Task: estimate the DFT-r2SCAN result for an O atom (bonded to 1 In, 1 Ga and 2 Zn; 3.32 Å from the defect) at an O vacancy holding one H (charge -1; as H on metal; the missing O was bonded to 3 In and 1 Zn; nearest metals Zn at 1.6 Å, In at 1.9 Å, In at 2.4 Å, In at 2.4 Å and Ga at 3.5 Å) in InGaZnO4 (amorphous) (remark: such values missed their lab check; a learned potential made the glass; metals trap two of the electrons, and in HSE06 such forms are almost never as stable as charge +1).
Answer: quadrupole coupling C_Q of ¹⁷O 2.15 MHz and field-gradient asymmetry η 0.58

Task: estimate the r²SCAN with semicore states result for an O atom (bonded to 3 Ga at 1.86 to 2.02 Å) in amorphous Ga2O3 (defect-free, quenched sample 4) (remark: such values missed their lab check; a learned potential made the glass).
Answer: quadrupole coupling C_Q of ¹⁷O 5.87 MHz

Q: What does LAK on r²SCAN geometries give for an O atom (bonded to 4 In; 2.84 Å from the defect) at an O vacancy holding one H (charge -1; as H on metal; the missing O was bonded to 4 In; nearest metals In at 1.7 Å, In at 1.9 Å, In at 2.2 Å, In at 3.1 Å and In at 3.7 Å) in amorphous 10:1:1 indium-gallium-zinc oxide (remark: such values missed their lab check; a learned potential made the glass; it may ionize in a larger cell; metals trap two of the electrons, and in HSE06 such forms are almost never as stable as charge +1)?
A: The quadrupole coupling C_Q of ¹⁷O is -1.26 MHz.

Task: estimate the LAK on r²SCAN geometries result for an O atom (bonded to 4 In at 2.10 to 2.51 Å) in In2O3 (amorphous) (quenched, defect-free, sample ID 3) (remark: such values missed their lab check; a learned potential made the glass).
Answer: quadrupole coupling C_Q of ¹⁷O 2.87 MHz

Q: What does HSE06 on r²SCAN geometries give for an O atom (bonded to 3 In and 1 Zn; to 3 In without the defect; 3.86 Å from the defect) at interstitial H (charge -1; as a hydroxyl; nearest metals Zn at 2.4 Å, Zn at 2.4 Å, In at 2.7 Å, In at 2.7 Å and Ga at 2.7 Å) in amorphous 5:1:3 indium-gallium-zinc oxide (remark: such values missed their lab check; a learned potential made the glass; it may ionize in a larger cell; metals trap two of the electrons, and in HSE06 such forms are almost never as stable as charge +1)?
A: The quadrupole coupling C_Q of ¹⁷O is 2.36 MHz.

Task: estimate the DFT-r2SCAN result for an O atom (bonded to 2 Ga and 2 Zn at 1.88 to 2.23 Å) in amorphous 2:1:1 indium-gallium-zinc oxide (quenched, defect-free, sample ID 1) (remark: such values missed their lab check; a learned potential made the glass).
Answer: quadrupole coupling C_Q of ¹⁷O 1.77 MHz and field-gradient asymmetry η 0.59

Q: What does LAK on r²SCAN geometries give for an O atom (bonded to 2 Ga and 1 Zn; 2.61 Å from the defect) at an O vacancy holding one H (charge -1; as H on metal; the missing O was bonded to 2 In and 1 Ga; nearest metals Ga at 1.7 Å, In at 2.1 Å, Zn at 2.7 Å, In at 3.4 Å and Zn at 3.5 Å) in amorphous 4:2:3 indium-gallium-zinc oxide (remark: such values missed their lab check; a learned potential made the glass; it may ionize in a larger cell; metals trap two of the electrons, and in HSE06 such forms are almost never as stable as charge +1; includes a lasting rearrangement of the glass)?
A: The quadrupole coupling C_Q of ¹⁷O is 3.60 MHz.